Computed values

compound; symmetry; case; method; remark; base-10 logarithm of the solid solubility of chlorine at 100 °C in atoms per matrix atom; base-10 logarithm of the solid solubility of chlorine at 400 °C in atoms per matrix atom; base-10 logarithm of the solid solubility of chlorine at 800 °C in atoms per matrix atom
Mo3Si; Pm-3n; interstitial Cl, under 1 bar each of HCl and H2, if no compound forms; r²SCAN; not checked against measurements; -121.6; -69.6; -45.4